DFT results

crystal	space group	theory	B NQCC (absolute value) [MHz]	highest NQR transition frequency for B [MHz]
CeRuB2	Pnma, no. 62	r2SCAN	0.349	0.195